1. rock-salt SnTe (Fm-3m), +2% biaxial strain in the (001) plane: PBEsol energy relative to the unstrained structure 9.665 meV per atom, average in-plane normal stress (+ tensile, − compressive) 2.550 GPa